Calculated properties

We ran r²SCAN on Y9Mg5Pt4 (P4/mmm) and found that its ⟨q_Bader⟩(Y) is 1.39 e, its ⟨q_Bader⟩(Mg) is -0.30 e and its ⟨q_Bader⟩(Pt) is -2.75 e.
When Ir2AuB2 (I4/mmm) is calculated with r²SCAN, the shear elastic modulus is 94.8 GPa, the Young's modulus is 249 GPa, the lateral contraction ratio ν is 0.31, the ρ_calc is 16.5 g/cm3, the hydrostatic bulk modulus is 223 GPa and the elastic anisotropy (universal index) is 0.16.
We ran r2SCAN shifted to the HSE06 gap + SOC on BiMg2O2(PO4) (Pnma) and found that its refractive index n (λ → ∞) is 1.85, its electronic dielectric constant is 3.42, its n at 589 nm is 1.89, its long-wavelength refractive-index anisotropy is 0.083, its Δn(589 nm) is 0.097 and its Abbe number is 33.
We ran r²SCAN on BaIr2Ga9 (P6/mmm) and found that its ⟨q_Bader⟩(Ba) is 1.28 e, its ⟨q_Bader⟩(Ir) is -1.49 e and its ⟨q_Bader⟩(Ga) is 0.19 e.
When PrDyO2(OH)2 (Pm) is calculated with r²SCAN (remark: 4f levels left out), the formation energy relative to the convex hull is 13 meV atom⁻¹ and the ρ_calc is 6.40 g/cm3.
We ran r²SCAN on Zr4SnSb7 (Pm) and found that its bulk elastic modulus is 91 GPa.
We ran r²SCAN on Ag4InAl2 (P3m1) and found that its Vzz at the In nucleus is -2.22 ×10²¹ V/m², its η of the EFG at In is 0.14, its absolute value of the nuclear quadrupole coupling constant of indium is 41.4 MHz and its position of the highest-frequency peak in the indium NQR spectrum is 6.90 MHz.
When Ca2Sn2S5 (Cmc21) is calculated with HSE, the calculated Eg is 1.83 eV.
We ran r²SCAN on TaNb3Mo8 (Immm) and found that its calculated electronic band gap Eg with SOC included is 0.00 eV.
When LiBaCeS3 (Cmcm) is calculated with r2SCAN+rVV10, the electron effective mass along a is 0.44 m₀, the electron effective mass along the b axis is 0.59 m₀ and the effective mass of electrons along the crystallographic c axis is 0.90 m₀.
We ran r²SCAN on Ca2Pd4Ga3Ge (P-4m2) and found that its absolute value of the nuclear quadrupole coupling constant of germanium is 31.8 MHz and its position of the highest-frequency peak in the germanium NQR spectrum is 5.31 MHz.
We ran r²SCAN on Na2InGaO4 (P2/m) and found that its nearest-neighbour bond length d(Ga–O) is 2.03 angstrom, its nearest-neighbour bond length d(In–O) is 2.17 angstrom and its nearest-neighbour bond length d(Na–O) is 2.34 angstrom.
We ran r²SCAN on Li3Mg13 (Amm2) and found that its small-sphere absorption in water over the 400–700 nm range is 5.9 μm²/μm³ and its small-sphere absorption in water over the 700–1350 nm range is 1.5 μm²/μm³.
When Rb6I2BrCl2 (C2/m) is calculated with r2SCAN+rVV10, the iodine 5p density of states at the Fermi energy per eV per iodine atom is 0.011, the bromine 4p density of states at the Fermi energy per eV per bromine atom is 0.006 and the chlorine 3p density of states at the Fermi energy per eV per chlorine atom is 0.004.
We ran r²SCAN on Sc7InS5 (Cmcm) and found that its mean Sc Bader volume is 12.4 Å³, its mean In Bader volume is 39.0 Å³ and its mean S Bader volume is 24.8 Å³.
When YZrGa (I4/mmm) is calculated with r²SCAN, the volume is 23.8 Å³ per atom.